DFT results

| compound | system | method | remark | result |
|---|---|---|---|---|
| CF3 on a clean germanium (100) surface, p(2×2) reconstruction with asymmetric (buckled) dimers | adsorbed without dissociation, 0.78/nm² | HSE06-D3//r2SCAN+rVV10 | the same calculation in r2SCAN+rVV10 missed its lab check | adsorption energy (negative if bound) -2.29 eV |
| NH2 on Si(111) terminated by one Cl atom per surface Si atom | adsorbed without dissociation, 0.87/nm² | RPBE-D3//r2SCAN+rVV10 | not checked against measurements; distant slab atoms move, so it may depend on the cell's size; at best metastable, as a reacted form is lower in r2SCAN+rVV10 | adsorption energy (negative if bound) -0.93 eV |
| C2H4 adsorbed on 4H-SiC(0001) with monolayer H termination of the top Si atoms | adsorbed without dissociation, 1.02/nm² | ωB97M-V//r2SCAN+rVV10 | not checked against measurements | adsorption energy (negative if bound) -0.17 eV |
| Al/Ni-terminated NiAl(110) with adsorbed cyclo-CH(CH2CH3)CH2CH2CH2CH2 | - | rev-vdW-DF2 | this method missed its lab check | adsorption energy E_ads (negative = bound) -0.55 eV; ΔEf [CH4(g)/H2(g) reference] 4.08 eV |
| Rh(CH2CHCH2)(CO)2 on Si-terminated MnP-type RhSi(011), axes b < a < c | - | RPBE//rev-vdW-DF2 | the same calculation in rev-vdW-DF2 missed its lab check | adsorption energy E_ads (negative = bound) -1.04 eV; E_form using solid Rh and CH4, H2O and H2 gases as references 6.68 eV |
| phenol adsorbed on hydroxylated monoclinic ZrO2(-111), with 4.5 bridging OH per nm² | coverage 0.75 per nm², intact | RPBE-D3//r2SCAN+rVV10 | not checked against measurements; at best metastable, as a reacted form is lower in r2SCAN+rVV10; a bond of the surface opens | adsorption energy (negative if bound) -1.44 eV |
| SiO adsorbed on the Al/Co termination of CoAl(110) | - | optB88-vdW//rev-vdW-DF2 | the same calculation in rev-vdW-DF2 missed its lab check | adsorption energy E_ads (negative = bound) -2.70 eV; formation energy relative to H2O(g), SiH4(g) and H2(g) -1.48 eV |
| AlCl3 adsorbed on amorphous InGaZnO4 with 6.9 OH per nm² | coverage 0.86 per nm², intact | ωB97M-V//r2SCAN+rVV10 | not checked against measurements; one small patch, and a learned potential made the glass; counts from the monomer, though the vapour can be largely dimers; the surface is metastable, as it has a lower form; a bond of the surface opens | adsorption energy (negative if bound) -2.97 eV |
| MoOCl4 adsorbed on Mo(321) already carrying 10.8 O adatoms per square nanometre | 1.11 nm² surface supercell | rev-vdW-DF2 | this method missed its lab check on clean surfaces; the layer rearranges into a higher form than its reference, and a lower one may exist; it may split as it lands | adsorption energy E_ads (negative = bound) -3.37 eV; adsorption energy penalty vs. the clean surface (positive = weaker binding) 3.50 eV |
| ZrCp2Cl2 adsorbed on hydroxylated α-Al2O3(0001), with 15.3 bridging OH per nm² | adsorbed without dissociation, 0.73/nm² | rev-vdW-DF2//r2SCAN+rVV10 | not checked against measurements | adsorption energy (negative if bound) -0.89 eV |
| Ru(0001) with adsorbed cyclo-CH2CH2CH2CH2CH2CH2 | - | r2SCAN+rVV10//rev-vdW-DF2 | the same calculation in rev-vdW-DF2 missed its lab check | adsorption energy E_ads (negative = bound) -0.90 eV; ΔEf [CH4(g)/H2(g) reference] 3.45 eV |
| TaF5 adsorbed on bare Ir(111) | coverage 0.98 per nm², intact | rev-vdW-DF2 | the same calculation in r2SCAN+rVV10 missed its lab check; counts from the monomer, though the vapour can be largely dimers | adsorption energy (negative if bound) -0.48 eV |
| Mo(NtBu)2(NMe2)2 adsorbed on amorphous SiO2 with 2.1 OSiMe3 and 2.1 OH per nm² | coverage 0.69 per nm², intact | rev-vdW-DF2//r2SCAN+rVV10 | not checked against measurements; one small patch, and a learned potential made the glass; the surface is metastable, as it has a lower form | adsorption energy (negative if bound) -0.75 eV |
| SiI3N(CH3)2 on Si-terminated Mo5Si3(110) | - | rev-vdW-DF2 | this method missed its lab check | adsorption energy E_ads (negative = bound) -1.03 eV; E_form relative to CH4, NH3, SiH4, HI and H2 gases -1.69 eV |
| AlHCl2 adsorbed on the Ni (111) facet | - | RPBE//rev-vdW-DF2 | the same calculation in rev-vdW-DF2 missed its lab check; some starts fell apart, so it may be short-lived | adsorption energy E_ads (negative = bound) -0.66 eV; energy of formation from Al(s), HCl(g) and H2(g) -2.28 eV |
| Ti(CH3CH(CH3)O)4/Al3Ti(110) (Al-terminated) | - | rev-vdW-DF2 | this method missed its lab check | adsorption energy E_ads (negative = bound) -3.21 eV; E_form using solid Ti and CH4, H2O and H2 gases as references 1.03 eV |
| TiBr4/NiSi(010) adsorption system, bare substrate, Pnma axes with b < a and b < c | adsorbed without dissociation, 0.89/nm² | vdW-DF2 | not checked against measurements; the thin slab distorts; the surface is metastable, as it has a lower form; at best metastable, as a reacted form is lower in r2SCAN+rVV10 | adsorption energy (negative if bound) -0.79 eV |
| tricarbonyl(2,3-dimethylbutadiene)ruthenium adsorbed on TiN(111), with a full layer of NH in the places of the next N | adsorbed without dissociation, 1.08/nm² | vdW-DF2 | not checked against measurements; an idealized termination | adsorption energy (negative if bound) -0.60 eV |
| CH3 adsorbed on Al-terminated γ-TiAl(110) | - | r2SCAN+rVV10//rev-vdW-DF2 | the same calculation in rev-vdW-DF2 missed its lab check; the slab's lower magnetic state isn't used | adsorption energy E_ads (negative = bound) -1.69 eV; ΔEf [CH4(g)/H2(g) reference] 0.66 eV |
| atomic F adsorbed on graphite(0001) | surface concentration 0.77E14 cm-2 | rev-vdW-DF2//r2SCAN+rVV10 | not checked against measurements | adsorption energy (negative if bound) -1.90 eV; adsorption energy per half F2 molecule consumed, free F2 as reference -0.72 eV |
| BuOH adsorbed on bare Co(0001) | adsorbed without dissociation, 1.19/nm² | rev-vdW-DF2 | the same calculation in r2SCAN+rVV10 missed its lab check | adsorption energy (negative if bound) -0.82 eV |
| (3-aminopropyl)triethoxysilane adsorbed on bare β-Mo2N(001) | coverage 0.69 per nm², intact | r2SCAN+rVV10 | this method missed its lab check; the surface is metastable, as it has a lower form | adsorption energy (negative if bound) -3.07 eV |
| TiCl4 adsorbed at the bare (110) facet of GaSb | adsorbed without dissociation, 0.63/nm² | ωB97M-V//r2SCAN+rVV10 | the same calculation in r2SCAN+rVV10 missed its lab check | adsorption energy (negative if bound) -0.83 eV |
| SiF4 adsorbed on fluorinated monoclinic HfO2(001) with 7.6 bridging F per nm² | adsorbed without dissociation, 0.95/nm² | ωB97M-V//r2SCAN+rVV10 | not checked against measurements; one of several forms of this termination; the surface is metastable, as it has a lower form; at best metastable, as a reacted form is lower in r2SCAN+rVV10 | adsorption energy (negative if bound) -1.26 eV |
| SiH2F2 on Si-terminated NbSi2(10-12) | - | rev-vdW-DF2 | this method missed its lab check; some starts fell apart, so it may be short-lived | adsorption energy E_ads (negative = bound) -0.85 eV; formation energy relative to HF(g), SiH4(g) and H2(g) -3.32 eV |
| EtOH adsorbed on GaN(0001), with OH on three in four of the top Ga atoms and H2O on the rest | adsorbed without dissociation, 0.95/nm² | rev-vdW-DF2//r2SCAN+rVV10 | not checked against measurements; the slab has an unscreened polarization field; the surface is metastable, as it has a lower form | adsorption energy (negative if bound) -0.73 eV |
| Si2H6/c-TaN(100), clean surface, distorted | adsorbed without dissociation, 0.65/nm² | RPBE | the same calculation in r2SCAN+rVV10 missed its lab check; distant slab atoms move, so it may depend on the cell's size; the thin slab distorts; the surface is metastable, as it has a lower form; at best metastable, as a reacted form is lower in r2SCAN+rVV10 | adsorption energy (negative if bound) -0.33 eV |
| NH3 adsorbed on β-Si3N4(10-10) with 4.5 NH2 and 4.5 NH per nm² | coverage 0.76 per nm², intact | rev-vdW-DF2//r2SCAN+rVV10 | not checked against measurements | adsorption energy (negative if bound) -0.38 eV |
| MoCl5 adsorbed at the bare (111) facet of Cu2O | adsorbed without dissociation, 0.81/nm² | r2SCAN+rVV10 | not checked against measurements; partly dissociated, with a bond stretched by over 18%; the gap nearly closes, so it's sensitive to the cell and method; distant slab atoms move, so it may depend on the cell's size; the surface is metastable, as it has a lower form; at best metastable, as a reacted form is lower in r2SCAN+rVV10 | adsorption energy (negative if bound) -4.77 eV |
| CO adsorbate on a fluorinated wurtzite-type ZnO(10-10) slab, 11.9 F atoms/nm² | adsorbed without dissociation, 0.75/nm² | rev-vdW-DF2//r2SCAN+rVV10 | not checked against measurements; the surface is metastable, as it has a lower form; a bond of the surface opens | adsorption energy (negative if bound) -0.24 eV |
| freestanding MoS2 monolayer with adsorbed MoO2Cl2 | adsorbed without dissociation, 0.72/nm² | ωB97M-V//r2SCAN+rVV10 | not checked against measurements | adsorption energy (negative if bound) -0.49 eV |
| SiH(NMe2)3 adsorbed on bare RuAl(110) | adsorbed without dissociation, 1.00/nm² | vdW-DF2 | the same calculation in r2SCAN+rVV10 missed its lab check; at best metastable, as a reacted form is lower in r2SCAN+rVV10 | adsorption energy (negative if bound) -0.72 eV |